[r2SCAN] ZrTaGaC (P-3m1): DOS within ~0.2 eV of E_F = 0.285 states/eV per atom
[HSE06] LuTiNO₂ (I2₁2₁2₁): calculated VBM–CBM gap = 2.5 eV
[optPBE-vdW] MgScTi (P3m1), lattice parameters set to MgScZr values: DOS within ~0.2 eV of E_F = 1.208 states/eV per atom, mean Fermi velocity ⟨v_F⟩ = 1.452 10⁵ m/s, Drude ħω_p (rms average over x, y and z) = 2.060 eV, basal-plane Drude plasma energy ħω_p = 2.276 eV, ω_p ∥ c = 1.537 eV, orientation-averaged ρλ product = 21.97 10⁻¹⁶ Ω m²
[B3LYP] GaAl₂B₂N₅ (Cm): calculated VBM–CBM gap = 5.0 eV
[r²SCAN+rVV10] Al₂In (Pmmn) (remark: doubtful: it includes the strain energy of another functional's geometry): formation energy per atom = 0.2 eV/atom
[r²SCAN+D4] Na₄AuI₂Cl (P2/m): atomic volume = 29 Å³/atom
[PBEsol] MoPt2-type WPt₂, biaxially strained by +3% in the (001) plane, cell otherwise fixed: DOS within ~0.2 eV of E_F = 0.588 states/eV per atom, mean Fermi velocity ⟨v_F⟩ = 5.308 10⁵ m/s, elastic strain energy = 58.94 meV/atom, mean in-plane normal stress in the tension-positive convention = 19.36 GPa
[PBEsol] LaRu₂B₂ (I4/mmm) (remark: doubtful: the cell is unstable against strain in DFT): elastic constant C11 = -84.68 GPa, elastic constant C12 = 397.1 GPa, elastic constant C13 = 61.67 GPa, elastic constant C33 = 177.8 GPa, elastic constant C44 = 16.64 GPa
[PET-OMat-S (machine-learned potential)] CsLiO (P4/nmm): bulk modulus K = 13 GPa
[vdW-DF] Mg₂AsH (R-3m): Voigt–Reuss–Hill shear modulus = 22.30 GPa, E_Hill = 56.56 GPa, elastic constant C11 = 86.09 GPa, elastic constant C12 = 18.45 GPa, elastic constant C13 = 19.16 GPa
[PET-OMat-S (machine-learned potential)] Ga3AlN3Sb (Cm), +2.4% biaxial strain in the (001) plane (remark: without LO-TO splitting): maximum zone-center phonon frequency (no LO-TO splitting) = 566 cm⁻¹
[r²SCAN+D3(BJ)-ATM] YInGa₂N₄ (I-4): static ε_r = 12
[AM05+U+SOC] BaLu₂O₃ (P-3m1): DOS within ~0.2 eV of E_F = 0.366 states/eV per atom
[PBEsol] InAl₃Ga₃P₄Sb₃ (Cm): lowest optical phonon frequency at Γ (imaginary shown as negative) = 28.65 cm⁻¹
[PBEsol] Li₃CrMo₂O₆ (C2/m) (remark: not the ground state): lattice constant a = 4.813 Å, unit-cell parameter b = 8.554 Å, c-axis lattice parameter = 5.342 Å, ρ = 5.696 g/cc, avg. NN distance r_NN = 1.995 Å, conventional unit cell angle β = 107.0 °
[r2SCAN] Mo₄AlGeC₂ (P-6m2): phonon-limited basal-plane resistivity at 300 K = 29.27 μΩ cm, phonon-limited resistivity along the c axis at 300 K = 264.8 μΩ cm, dimensionless electron–phonon coupling λ_el-ph = 0.933, electron mean free path at 300 K = 2.885 nm
[AFQMC] SrCu₂Se₂ (P-3m1): atomisation energy per atom = 3.771 eV/atom
[MACE-MPA-0 (machine-learned potential)] Rb₄HICl₂ (Cmmm): Voigt–Reuss–Hill shear modulus = 7.37 GPa, E_Hill = 18.91 GPa, highest Γ-point phonon frequency of the simulation cell = 536.3 cm⁻¹, Voigt-Reuss-Hill Poisson ratio ν_VRH = 0.283, polycrystalline longitudinal sound velocity = 2.845 km/s, transverse elastic wave velocity in the polycrystal = 1.565 km/s
[r2SCAN] Ca₆S₅Se (C2/m), -3% axial strain in the [100] direction: lattice constant a = 6.816 Å, unit-cell parameter b = 12.25 Å, c-axis lattice parameter = 7.074 Å, ρ = 2.858 g/cc, avg. NN distance r_NN = 2.821 Å, minimum distance from Ca to its nearest neighbors = 2.785 Å
[r2SCAN] LiHfPtAl (F-43m): atomic volume = 15 Å³/atom
[r2SCAN] Rb₂LuGaBrCl₅ (P1): transverse elastic wave velocity in the polycrystal = 1.050 km/s, Debye temperature derived from elastic moduli = 111.3 K
[BLYP+D3(BJ)] CdSiN₂ (I-42d), pressure: 6 GPa: calculated VBM–CBM gap = 2.1 eV
[rVV10] NbMo₂Se₂Te₄ (P-6m2) (remark: without LO-TO splitting): maximum zone-center phonon frequency (no LO-TO splitting) = 272 cm⁻¹
[EAM (force field)] gamma-TiCu (P4/nmm), [100], [001] shear strain component = +3% (remark: without LO-TO splitting): maximum zone-center phonon frequency (no LO-TO splitting) = 275 cm⁻¹